[DFT (PBEsol)] A15 Ta₃Sn: E_f = -0.08 eV/atom
[r2SCAN+rVV10] TiO(SeO₃) in No. 14: E_f = -2.02 eV/atom
[r2SCAN+rVV10] Cu₂HgGeSeS₃ in No. 8: E_f = -0.36 eV/atom
[r2SCAN meta-GGA] Pt₅InAs (platinum indium arsenide) in No. 123: E_f = -0.40 eV/atom
[DFT (PBEsol)] LiY₂AlB₈ (lithium yttrium aluminum boride) in No. 38: E_f = -0.52 eV/atom
[r2SCAN0] CsAlO₂ (cesium aluminum oxide) in No. 139: E_f = -2.73 eV/atom
[r2SCAN meta-GGA] Mg₄CuAg₃Sb₄ (magnesium copper silver antimonide) in No. 9: E_f = -0.26 eV/atom
[r2SCAN meta-GGA] Rb2Si4O9 in P-1: E_f = -2.81 eV/atom [experiment: Rb2Si4O9 (phase not stated): formation enthalpy -2.978 eV/atom (298 K)]
[r2SCAN meta-GGA] NaGa₂As₂ (sodium gallium arsenide) in No. 166: E_f = -0.43 eV/atom
[HSE06+D3] BeSiS₃ in No. 36: E_f = -0.79 eV/atom
[r2SCAN+rVV10] K₂PrSbS₄ in No. 13: E_f = -1.47 eV/atom
[r2SCAN meta-GGA] Zr3O3N2 in Cmcm: E_f = -2.90 eV/atom
[HSE06+D3] InGaTe₂ (indium gallium telluride) in No. 6: E_f = -0.37 eV/atom
[r2SCAN+rVV10] BaB₃N₃F₂ in No. 147: E_f = -2.31 eV/atom
[r2SCAN+rVV10] Li₃GaGe₂ (lithium gallium germanide) in No. 63: E_f = -0.27 eV/atom
[r2SCAN meta-GGA] intermetallic Sr₂Pt₂Au in No. 64: E_f = -0.88 eV/atom
[r2SCAN+U] KNi₂CoO₆ (potassium nickel cobalt oxide) in No. 15: E_f = -1.16 eV/atom
[r2SCANh] CsRb2Hf3Ge3TaO16 in Cmc21: E_f = -2.75 eV/atom
[r2SCAN meta-GGA] Ti₄VCN₄ in No. 139: E_f = -1.65 eV/atom
[r2SCAN meta-GGA] TlBaAlTa₂Si₂O₁₂ in No. 19: E_f = -3.00 eV/atom
[r2SCAN+U] MgInMoF6 in Imma: E_f = -2.92 eV/atom
[r2SCAN meta-GGA] RuPtAl2 in P21: E_f = -0.82 eV/atom
[r2SCAN meta-GGA] BeB₂S₄ in No. 121: E_f = -0.61 eV/atom
[DFT (PBEsol)] BiP (bismuth phosphide) in No. 12: E_f = 0.07 eV/atom